Computed values

HSE06 gives a neutral $\mathrm{V_{In}}$ center (site 2 of 2) in Al$_{3}$In$_{2}$BAs$_{6}$ [Cm] (36 atoms/cell) a calculated widest band gap in the vicinity of the Fermi level of 0.690 eV and a calculated HOMO-LUMO energy gap ΔE$_{HL}$ of 0.000 eV. PBEsol+D3(BJ) predicts that Na$_{5}$H$_{4}$F [R$\bar{3}$m] has a calculated widest band gap in the vicinity of the Fermi level of 3.437 eV and a calculated HOMO-LUMO energy gap ΔE$_{HL}$ of 3.437 eV. HSE06 gives a $\mathrm{In_{Zn}}$ center in Sr$_{2}$ZnSb$_{2}$ (strontium zinc antimonide) [Cmc2$_{1}$] (1/6 substitution) a calculated widest band gap in the vicinity of the Fermi level of 0.781 eV and a calculated HOMO-LUMO energy gap ΔE$_{HL}$ of 0.000 eV. GW (G0W0@r2SCAN) gives a $\mathrm{Cr_{In}}$ center in In$_{2}$S$_{3}$ (indium sulfide) [R$\bar{3}$c] (1/12 substitution) a calculated widest band gap in the vicinity of the Fermi level of 1.501 eV and a calculated HOMO-LUMO energy gap ΔE$_{HL}$ of 1.501 eV. In the lab, undoped In2S3 (I41/amd) shows a band gap of 2.1 eV.